Simulation summary

compound; method; remark; result
melt-quenched amorphous SiC4 (mass density 3.101 g cm⁻³); r2SCAN+rVV10; a learned potential made the glass; "E-modulus 427 GPa; average CN 3.76; bond length averaged over all bonds 1.680 Å; per-atom formation energy 0.595 eV per atom; pressure P 11 GPa"
melt-quenched amorphous Si0.375C0.458N0.167:H (28 at.% H, mass density 2.450 g cm⁻³); r2SCAN+rVV10; a learned potential made the glass; "E-modulus 192 GPa; average CN 3.72; bond length averaged over all bonds 1.802 Å; per-atom formation energy -0.122 eV per atom; pressure P 1.3 GPa"
melt-quenched amorphous Se-Te-Si-Ge (24 at.% Te, 22 at.% Si and 15 at.% Ge, balance Se); DFT-r2SCAN; a learned potential made the glass; static dielectric constant 9.57
melt-quenched amorphous HfAlON (31.1 at.% Hf, 5.5 at.% Al, 49.5 at.% O and 14 at.% N); r2SCAN+rVV10; a learned potential made the glass; "density 9.012 g/cc; E-modulus 161 GPa; average coordination number of the cations 5.88; bond length averaged over all bonds 2.086 Å; per-atom formation energy -3.18 eV per atom"
melt-quenched amorphous indium gallium magnesium oxide (In0.58Ga0.24Mg0.18O1.41); r2SCAN+rVV10; a learned potential made the glass; "density 6.044 g/cc; E-modulus 119 GPa; average coordination number of the cations 5.23; bond length averaged over all bonds 2.080 Å; per-atom formation energy -2.01 eV per atom"
melt-quenched amorphous tantalum scandium oxide (Ta0.89Sc0.11O2.39); r2SCAN+rVV10; a learned potential made the glass; "density 7.288 g/cc; E-modulus 96.1 GPa; average coordination number of the cations 5.77; bond length averaged over all bonds 1.983 Å; per-atom formation energy -3.09 eV per atom"
melt-quenched amorphous SiBON (26.1 at.% Si, 13.4 at.% B, 36.9 at.% O and 23.6 at.% N); r2SCAN with HSE06's shift; a learned potential made the glass; "calculated Tauc-plot optical bandgap 5.21 eV; refractive index at 633 nm 1.654"
melt-quenched amorphous IGTO (Sn:Ga:In = 58:25:17); r2SCAN with HSE06's shift; a learned potential made the glass; refractive index at 633 nm 2.037
melt-quenched amorphous Te-Sb-Ge (34 at.% Sb and 25 at.% Ge, balance Te); r2SCAN+rVV10; a learned potential made the glass; "density 5.800 g/cc; E-modulus 27.4 GPa; average CN 2.93; bond length averaged over all bonds 2.783 Å; per-atom formation energy 0.0681 eV per atom"
melt-quenched amorphous Se-Sb-Ge (28 at.% Sb and 13 at.% Ge, balance Se); r2SCAN with HSE06's shift; a learned potential made the glass; refractive index at 1550 nm 3.122
melt-quenched amorphous Sb-S-Te (36 at.% S and 24 at.% Te, balance Sb); r2SCAN with HSE06's shift; a learned potential made the glass; refractive index at 1550 nm 3.585
melt-quenched amorphous Te-Ga-Ge (19 at.% Ga and 14 at.% Ge, balance Te); DFT-r2SCAN; a learned potential made the glass; static dielectric constant 23.1
melt-quenched amorphous ITO (In:Sn = 72:28); r2SCAN+rVV10; a learned potential made the glass; "density 6.832 g/cc; E-modulus 121 GPa; average coordination number of the cations 5.78; bond length averaged over all bonds 2.138 Å; per-atom formation energy -1.78 eV per atom"
melt-quenched amorphous Si-Zr-Hf-O (cation ratio Si:Zr:Hf = 50:30:20); r2SCAN with HSE06's shift; a learned potential made the glass; "calculated Tauc-plot optical bandgap 5.58 eV; refractive index at 633 nm 1.771"
melt-quenched amorphous Se-Ga-Ge (20 at.% Ga and 16 at.% Ge, balance Se); r2SCAN+rVV10; a learned potential made the glass; "density 4.426 g/cc; E-modulus 23.0 GPa; average CN 2.90; bond length averaged over all bonds 2.407 Å; per-atom formation energy -0.379 eV per atom"
amorphous Ta55Ti32Sr13 oxide; r2SCAN+rVV10; a learned potential made the glass; "density 6.424 g/cc; E-modulus 94.3 GPa; average coordination number of the cations 6.03; bond length averaged over all bonds 2.077 Å; per-atom formation energy -3.17 eV per atom"
melt-quenched amorphous hafnium niobium oxide (Hf0.56Nb0.44O2.22); DFT-r2SCAN; a learned potential made the glass; static dielectric constant 19.3
melt-quenched amorphous IGZO (In:Zn:Ga = 77:16:7); r2SCAN with HSE06's shift; a learned potential made the glass; refractive index at 633 nm 2.140
melt-quenched amorphous Se-As (48 at.% As, balance Se); r2SCAN with HSE06's shift; a learned potential made the glass; refractive index at 1550 nm 3.003
melt-quenched amorphous tin silicon indium oxide (Sn0.56Si0.23In0.21O1.895); r2SCAN with HSE06's shift; a learned potential made the glass; "calculated Tauc-plot optical bandgap 2.80 eV; refractive index at 633 nm 1.937"
melt-quenched amorphous S-Si (23 at.% Si, balance S); DFT-r2SCAN; a learned potential made the glass; static dielectric constant 4.35
amorphous Si9Te77Se14; r2SCAN with HSE06's shift; a learned potential made the glass; refractive index at 1550 nm 4.215
melt-quenched amorphous IGO (In:Ga = 53:47); r2SCAN+rVV10; a learned potential made the glass; "density 6.203 g/cc; E-modulus 115 GPa; average coordination number of the cations 5.22; bond length averaged over all bonds 2.053 Å; per-atom formation energy -1.89 eV per atom"
melt-quenched amorphous HZO (Zr:Hf = 64:36); r2SCAN+rVV10; a learned potential made the glass; "density 6.924 g/cc; E-modulus 141 GPa; average coordination number of the cations 6.53; bond length averaged over all bonds 2.123 Å; per-atom formation energy -3.68 eV per atom"
melt-quenched amorphous Ge-Se-Sb (34 at.% Se and 24 at.% Sb, balance Ge); r2SCAN with HSE06's shift; "a learned potential made the glass; this method failed a lab check: Tauc gap, between like materials"; calculated Tauc-plot optical bandgap 0.575 eV
melt-quenched amorphous hafnium tantalum zirconium lanthanum oxide (Hf0.7Ta0.12Zr0.1La0.08O2.02); r2SCAN+rVV10; a learned potential made the glass; "density 8.675 g/cc; E-modulus 133 GPa; average coordination number of the cations 6.51; bond length averaged over all bonds 2.136 Å; per-atom formation energy -3.65 eV per atom"
melt-quenched amorphous SiAlON (27.8 at.% Si, 13.1 at.% Al, 26.6 at.% O and 32.5 at.% N); r2SCAN with HSE06's shift; a learned potential made the glass; "calculated Tauc-plot optical bandgap 4.93 eV; refractive index at 633 nm 1.845"
melt-quenched amorphous tantalum barium lanthanum germanium oxide (Ta0.52Ba0.19La0.17Ge0.12O1.985); DFT-r2SCAN; a learned potential made the glass; static dielectric constant 17.2
melt-quenched amorphous hafnium aluminum oxide (Hf0.81Al0.19O1.905); r2SCAN with HSE06's shift; a learned potential made the glass; "calculated Tauc-plot optical bandgap 5.47 eV; refractive index at 633 nm 2.049"
amorphous Ta95Si5 oxide; r2SCAN+rVV10; a learned potential made the glass; "density 7.211 g/cc; E-modulus 89.2 GPa; average coordination number of the cations 5.47; bond length averaged over all bonds 1.936 Å; per-atom formation energy -3.01 eV per atom"
amorphous In42Sn40Ge18 oxide; r2SCAN+rVV10; a learned potential made the glass; "density 6.480 g/cc; E-modulus 121 GPa; average coordination number of the cations 5.65; bond length averaged over all bonds 2.070 Å; per-atom formation energy -1.78 eV per atom"
melt-quenched amorphous Se-Ge-As (23 at.% Ge and 19 at.% As, balance Se); r2SCAN with HSE06's shift; a learned potential made the glass; refractive index at 1550 nm 2.700